{"formula": "rhombohedral Pt2 Rb1 S3", "sg": "R-3m", "xc": "PBEsol", "average volume per atom [Å³/atom]": 24.0}
{"formula": "orthorhombic Mo1 S8 Sn1 W2", "sg": "Pmm2", "case": "Ta replacing W (site 1 of 2), 1/4 substitution", "xc": "LDA", "remark": "doubtful: it includes the strain energy of another functional's geometry", "energy of substitution [eV]": -1.01}